Relaxed structures from a DFT study of EtOH adsorbed on bare Ge(111), with adatoms and rest atoms (2×2)

They can include metastable forms and reference structures, such as a clean host or a free molecule. Learned potentials proposed many of the starting structures, and made any amorphous part.

A slab (C2Ge75H18O), relaxed in r2SCAN+rVV10 with the first 36 atoms held:
96
Lattice="13.8561 0 0 -6.928 11.9997 0 0 0 31" pbc="T T F"
H 0.021 0.011 5.003
H 6.934 0.01 5
H 3.463 1.998 5.003
H 10.391 2.024 5.003
H 0.006 4.01 5
H 6.949 4.011 5.003
H 3.463 6.024 5.003
H 10.391 5.998 5.003
H 0.021 8.011 5.003
H 6.934 8.01 5
H -3.465 10.024 5.003
H 3.463 9.998 5.003
Ge 0 0 6.544
Ge 6.928 0 6.544
Ge 3.464 2 6.544
Ge 10.392 2 6.544
Ge 0 4 6.544
Ge 6.928 4 6.544
Ge -3.464 6 6.544
Ge 3.464 6 6.544
Ge 0 8 6.544
Ge 6.928 8 6.544
Ge -3.464 10 6.544
Ge 3.464 10 6.544
Ge 4.619 0 7.36
Ge 11.547 0 7.36
Ge 1.155 2 7.36
Ge 8.083 2 7.36
Ge -2.309 4 7.36
Ge 4.619 4 7.36
Ge 1.155 6 7.36
Ge 8.083 6 7.36
Ge -2.309 8 7.36
Ge 4.619 8 7.36
Ge -5.773 10 7.36
Ge 1.155 10 7.36
Ge 4.691 0.006 9.792
Ge 11.552 0.006 9.841
Ge 8.048 1.934 9.793
Ge 1.12 2.072 9.792
Ge -2.226 4.004 9.797
Ge 4.621 4.008 9.837
Ge 1.121 5.931 9.797
Ge 8.049 6.074 9.796
Ge -2.306 8.004 9.836
Ge 4.702 8.006 9.797
Ge 8.047 9.938 9.793
Ge 1.122 10.073 9.793
Ge 9.24 4.002 10.237
Ge 2.311 8.001 10.238
Ge 2.304 0.004 10.251
Ge 9.257 0.003 10.733
Ge 5.768 2.018 10.714
Ge 12.7 1.988 10.734
Ge 2.331 3.999 10.737
Ge -1.16 6.019 10.729
Ge 5.769 5.99 10.73
Ge -4.598 8.005 10.73
Ge -1.158 9.991 10.713
Ge 5.771 10.02 10.733
Ge 2.307 0.025 12.622
Ge 9.255 4.024 12.622
Ge 2.323 8.016 12.624
Ge 9.093 0.013 13.239
Ge 5.865 1.878 13.207
Ge -1.063 2.145 13.24
Ge 2.157 3.998 13.243
Ge -1.058 5.864 13.231
Ge 5.863 6.155 13.233
Ge 9.083 8.019 13.231
Ge 5.869 9.874 13.237
Ge -1.073 10.142 13.205
Ge 0.124 0.008 13.785
Ge 3.434 1.907 13.787
Ge 10.35 2.106 13.776
Ge 7.04 4.011 13.763
Ge 10.353 5.929 13.774
Ge 3.418 6.094 13.769
Ge 0.109 8.009 13.767
Ge 3.426 9.918 13.782
Ge -3.508 10.108 13.753
Ge 6.926 0.008 14.433
Ge 0.007 4.005 14.487
Ge 6.938 8.01 14.483
Ge 9.24 4.011 15.203
Ge 2.313 8.004 15.205
Ge -4.478 11.987 15.253
H -2.041 9.83 16.349
H 5.133 0.117 16.474
O -2.537 11.751 16.983
C -2.217 10.383 17.283
H -4.279 9.788 17.442
H -1.293 10.354 17.869
C -3.37 9.786 18.048
H -3.148 8.753 18.317
H -3.56 10.351 18.961

A slab (C2Ge75H18O), relaxed in r2SCAN+rVV10 with the first 36 atoms held:
96
Lattice="13.8561 0 0 -6.928 11.9997 0 0 0 31" pbc="T T F"
H 0.021 0.011 5.003
H 6.934 0.01 5
H 3.463 1.998 5.003
H 10.391 2.024 5.003
H 0.006 4.01 5
H 6.949 4.011 5.003
H 3.463 6.024 5.003
H 10.391 5.998 5.003
H 0.021 8.011 5.003
H 6.934 8.01 5
H -3.465 10.024 5.003
H 3.463 9.998 5.003
Ge 0 0 6.544
Ge 6.928 0 6.544
Ge 3.464 2 6.544
Ge 10.392 2 6.544
Ge 0 4 6.544
Ge 6.928 4 6.544
Ge -3.464 6 6.544
Ge 3.464 6 6.544
Ge 0 8 6.544
Ge 6.928 8 6.544
Ge -3.464 10 6.544
Ge 3.464 10 6.544
Ge 4.619 0 7.36
Ge 11.547 0 7.36
Ge 1.155 2 7.36
Ge 8.083 2 7.36
Ge -2.309 4 7.36
Ge 4.619 4 7.36
Ge 1.155 6 7.36
Ge 8.083 6 7.36
Ge -2.309 8 7.36
Ge 4.619 8 7.36
Ge -5.773 10 7.36
Ge 1.155 10 7.36
Ge 4.702 0.007 9.797
Ge 11.55 0.003 9.836
Ge 8.047 1.938 9.793
Ge 1.122 2.073 9.793
Ge -2.236 4.005 9.792
Ge 4.625 4.006 9.841
Ge 1.12 5.934 9.793
Ge 8.049 6.071 9.793
Ge -2.308 8.008 9.836
Ge 4.703 8.004 9.797
Ge 8.049 9.931 9.798
Ge 1.12 10.073 9.795
Ge 2.312 0.001 10.239
Ge 2.312 8.002 10.237
Ge 9.233 4.003 10.253
Ge 9.257 0.004 10.729
Ge 5.771 2.021 10.733
Ge 12.698 1.99 10.713
Ge 2.33 4.003 10.73
Ge -1.16 6.019 10.713
Ge 5.772 5.988 10.735
Ge -4.597 7.999 10.738
Ge -1.159 9.99 10.729
Ge 5.769 10.019 10.73
Ge 2.323 0.017 12.625
Ge 9.231 4.028 12.627
Ge 2.327 8.025 12.622
Ge 9.082 0.018 13.23
Ge 5.871 1.876 13.238
Ge -1.073 2.143 13.205
Ge 2.167 4.014 13.235
Ge -1.065 5.88 13.205
Ge 5.866 6.146 13.241
Ge 9.085 7.999 13.244
Ge 5.87 9.865 13.232
Ge -1.065 10.156 13.232
Ge 10.348 2.108 13.749
Ge 0.109 0.01 13.769
Ge 3.427 1.92 13.781
Ge 7.052 4.01 13.793
Ge 10.362 5.908 13.79
Ge 3.422 6.106 13.775
Ge 0.112 8.012 13.763
Ge 3.425 9.929 13.773
Ge -3.51 10.095 13.769
Ge 0 4.01 14.425
Ge 6.937 0.01 14.483
Ge 6.935 8.006 14.487
Ge 2.313 0.007 15.206
Ge 2.311 8.011 15.203
Ge 9.382 3.984 15.256
H 11.822 1.812 16.348
H -1.738 4.103 16.475
O 11.371 3.742 16.984
C 11.692 2.376 17.282
H -0.059 2.667 17.624
H 10.811 1.977 17.789
C -0.929 2.264 18.147
H 13.128 1.216 18.381
H -1.059 2.811 19.081

A slab (C2Ge75H18O), relaxed in r2SCAN+rVV10 with the first 36 atoms held:
96
Lattice="13.8561 0 0 -6.928 11.9997 0 0 0 31" pbc="T T F"
H 0.021 0.011 5.003
H 6.934 0.01 5
H 3.463 1.998 5.003
H 10.391 2.024 5.003
H 0.006 4.01 5
H 6.949 4.011 5.003
H 3.463 6.024 5.003
H 10.391 5.998 5.003
H 0.021 8.011 5.003
H 6.934 8.01 5
H -3.465 10.024 5.003
H 3.463 9.998 5.003
Ge 0 0 6.544
Ge 6.928 0 6.544
Ge 3.464 2 6.544
Ge 10.392 2 6.544
Ge 0 4 6.544
Ge 6.928 4 6.544
Ge -3.464 6 6.544
Ge 3.464 6 6.544
Ge 0 8 6.544
Ge 6.928 8 6.544
Ge -3.464 10 6.544
Ge 3.464 10 6.544
Ge 4.619 0 7.36
Ge 11.547 0 7.36
Ge 1.155 2 7.36
Ge 8.083 2 7.36
Ge -2.309 4 7.36
Ge 4.619 4 7.36
Ge 1.155 6 7.36
Ge 8.083 6 7.36
Ge -2.309 8 7.36
Ge 4.619 8 7.36
Ge -5.773 10 7.36
Ge 1.155 10 7.36
Ge 4.702 0.001 9.798
Ge 11.55 0.005 9.841
Ge 8.046 1.933 9.796
Ge 1.118 2.071 9.793
Ge -2.228 4.003 9.794
Ge 4.624 4.005 9.837
Ge 1.122 5.943 9.792
Ge 8.045 6.072 9.796
Ge -2.307 8.008 9.837
Ge 4.697 8.005 9.793
Ge 8.044 9.934 9.796
Ge 1.12 10.071 9.792
Ge 2.311 0.001 10.239
Ge 9.238 4.001 10.237
Ge 2.314 8.009 10.251
Ge 9.257 0 10.734
Ge 5.766 2.018 10.729
Ge 12.697 1.991 10.733
Ge 2.327 4.003 10.715
Ge -1.161 6.018 10.715
Ge 5.767 5.99 10.73
Ge -4.599 8.003 10.73
Ge -1.157 9.987 10.737
Ge 5.764 10.017 10.732
Ge 2.326 0.019 12.624
Ge 9.245 4.019 12.622
Ge 2.324 8.033 12.623
Ge 9.081 0.008 13.239
Ge 5.867 1.863 13.231
Ge -1.073 2.139 13.24
Ge 2.16 4.014 13.207
Ge -1.07 5.874 13.209
Ge 5.854 6.15 13.231
Ge 9.073 8.014 13.233
Ge 5.86 9.868 13.237
Ge -1.058 10.137 13.243
Ge 0.115 0.003 13.776
Ge 3.423 1.927 13.774
Ge 10.339 2.1 13.776
Ge 7.034 4.008 13.767
Ge 10.347 5.926 13.77
Ge 3.408 6.102 13.755
Ge 0.12 7.989 13.782
Ge 3.416 9.915 13.787
Ge -3.506 10.097 13.769
Ge 0.008 4.014 14.437
Ge 6.934 0.005 14.486
Ge 6.928 8.004 14.483
Ge 2.318 0.007 15.205
Ge 9.241 4.012 15.203
Ge 2.267 7.884 15.252
H 2.889 4.678 16.371
H 0.805 5.642 16.499
O 1.502 6.099 17
C 2.517 5.128 17.302
H 4.094 6.59 17.419
H 2.076 4.33 17.908
C 3.631 5.822 18.043
H 4.402 5.102 18.319
H 3.253 6.295 18.95

A slab (C2Ge75H18O), relaxed in r2SCAN+rVV10 with the first 36 atoms held:
96
Lattice="13.8561 0 0 -6.928 11.9997 0 0 0 31" pbc="T T F"
H 0.021 0.011 5.003
H 6.934 0.01 5
H 3.463 1.998 5.003
H 10.391 2.024 5.003
H 0.006 4.01 5
H 6.949 4.011 5.003
H 3.463 6.024 5.003
H 10.391 5.998 5.003
H 0.021 8.011 5.003
H 6.934 8.01 5
H -3.465 10.024 5.003
H 3.463 9.998 5.003
Ge 0 0 6.544
Ge 6.928 0 6.544
Ge 3.464 2 6.544
Ge 10.392 2 6.544
Ge 0 4 6.544
Ge 6.928 4 6.544
Ge -3.464 6 6.544
Ge 3.464 6 6.544
Ge 0 8 6.544
Ge 6.928 8 6.544
Ge -3.464 10 6.544
Ge 3.464 10 6.544
Ge 4.619 0 7.36
Ge 11.547 0 7.36
Ge 1.155 2 7.36
Ge 8.083 2 7.36
Ge -2.309 4 7.36
Ge 4.619 4 7.36
Ge 1.155 6 7.36
Ge 8.083 6 7.36
Ge -2.309 8 7.36
Ge 4.619 8 7.36
Ge -5.773 10 7.36
Ge 1.155 10 7.36
Ge 4.64 0.019 9.805
Ge 8.012 1.939 9.813
Ge 1.156 2.004 9.796
Ge -2.241 4.015 9.777
Ge 4.649 4.006 9.815
Ge 1.113 5.952 9.776
Ge 8.045 6.075 9.797
Ge -2.303 7.983 9.845
Ge 4.719 8.034 9.813
Ge 8.063 9.993 9.813
Ge 1.139 10.077 9.78
Ge 4.603 11.98 9.821
Ge 9.231 4 10.236
Ge 2.322 8.005 10.227
Ge -4.604 11.981 10.549
Ge 12.676 1.985 10.583
Ge 2.338 4.016 10.581
Ge -1.147 9.997 10.629
Ge 9.243 0.014 10.743
Ge 5.765 5.998 10.729
Ge -4.61 8.017 10.707
Ge 5.729 2.013 10.781
Ge -1.147 5.989 10.765
Ge 5.789 10.048 10.792
Ge 9.207 3.996 12.626
Ge 2.365 8.025 12.615
Ge 2.278 0.068 12.967
Ge -1.157 2.01 13.014
Ge 2.292 4.011 13.011
Ge -0.996 10.08 13.088
Ge 5.872 6.162 13.239
Ge 9.08 7.931 13.213
Ge 5.734 1.913 13.318
Ge -1.058 5.842 13.313
Ge 5.878 9.99 13.335
Ge 2.113 11.993 13.264
Ge -3.424 9.985 13.546
Ge 10.318 2.085 13.736
Ge 3.429 6.099 13.725
Ge 7.022 4.005 13.784
Ge 10.343 5.861 13.825
Ge 0.16 7.976 13.778
Ge 3.417 9.922 13.797
Ge 0.072 0.166 14.074
Ge 3.288 2.032 14.068
Ge 0.124 3.776 14.096
Ge -0.085 11.976 14.435
Ge 6.927 8.035 14.48
Ge 9.236 3.968 15.222
Ge 2.327 7.985 15.211
O -3.168 10.341 15.626
H -2.461 11.013 15.625
Ge 1.176 1.961 15.838
H -2.192 8.502 15.789
H -4.632 8.236 16.378
C -2.712 9.206 16.447
C -3.906 8.587 17.114
H -1.994 9.608 17.163
H -3.583 7.727 17.703
H -4.399 9.3 17.773
